Calculated properties

MgAlO(PO4) (P21/c) (at 600 K) was studied in DFT (r2SCAN), where its upper cut-off frequency enclosing 50% of the integrated spectral thermal conductivity κ(ω) for 100 nm grains equals 83 cm⁻¹ and its upper cut-off frequency enclosing 90% of the integrated spectral thermal conductivity κ(ω) for 100 nm grains equals 271 cm⁻¹.
Within r2SCAN+U, CuNi2TeO6 (P1) is found to have an average on-site IFC (Cu) of 155 N/m, an average on-site IFC (Ni) of 207 N/m, an average on-site IFC (Te) of 666 N/m and an average on-site IFC (O) of 218 N/m.
Within DFT (r2SCAN), orthorhombic ZnAs (Pbca) (T/K = 300) is found to have a frequency at 50% cumulative lattice thermal conductivity of 37 cm⁻¹ and a frequency at 90% cumulative lattice thermal conductivity of 78 cm⁻¹.
N-type carriers in cubic perovskite TiSrO3 was studied in HSE06 with spin–orbit coupling, where its maximum S²σ/τ at 300 K equals 22 ×10¹⁰ W/(m K² s), its maximum S²σ/τ at 600 K equals 65 ×10¹⁰ W/(m K² s) and its maximum S²σ/τ at 900 K equals 110 ×10¹⁰ W/(m K² s).
rhombohedral AuCuF6 (R-3) was studied in DFT (r2SCAN), where its Cu root mean square displacement (1D RMSD) at 298 K equals 0.085 Å, its Au root mean square displacement (1D RMSD) at 298 K equals 0.082 Å and its F root mean square displacement (1D RMSD) at 298 K equals 0.121 Å.
PrCuS2 (P21/c) was studied in hybrid DFT (HSE06), where its optical permittivity ε_opt equals 7.57, its refractive index n equals 2.75, its birefringence Δn equals 0.111, its optical reflectivity at photon energies below Eg equals 0.218 and its electronic polarizability αe equals 13.3 Å³ per formula unit.
Within HSE06 with spin–orbit coupling, holes in Mg6GeO8 (Fm-3m) is found to have a maximum S²σ/τ at 300 K of 31 ×10¹⁰ W/(m K² s), a maximum S²σ/τ at 600 K of 54 ×10¹⁰ W/(m K² s) and a maximum S²σ/τ at 900 K of 64 ×10¹⁰ W/(m K² s).
Within r2SCAN with spin–orbit coupling, n-type carriers in α-BeCl2 (Ibam) is found to have an absolute Seebeck coefficient S(T = 300 K) at doping level N = 1e+18 cm⁻³ of -433 μV K⁻¹, an absolute Seebeck coefficient S(T = 300 K) at doping level N = 1e+19 cm⁻³ of -240 μV K⁻¹, an absolute Seebeck coefficient S(T = 300 K) at doping level N = 1e+20 cm⁻³ of -85 μV K⁻¹ and an absolute Seebeck coefficient S(T = 300 K) at doping level N = 1e+21 cm⁻³ of -36 μV K⁻¹.